compound, theory, result
orthorhombic dicobalt silicide (101)/hexagonal manganese arsenide (10-10), r2SCAN+rVV10, minimum atom–atom distance between film and substrate 2.31 Å; contact potential 0.0622 eV
nickel(111)/hafnium oxide (001) (tetragonal zirconia structure), r2SCAN+rVV10, interfacial distance 1.67 Å